hybrid DFT (HSE06) gives a neutral interstitial H atom (H_i) in rhombohedral Mg2CdZn2O5 in R-3m (40-atom supercell, elemental reference states) (remark: doubtful: it includes the strain energy of another functional's geometry) a formation energy of 2.47 eV.